## hexagonal LaMgRh3Si (space group P-6m2, No. 187)
r2SCAN results
enthalpy of formation: -0.76 eV/atom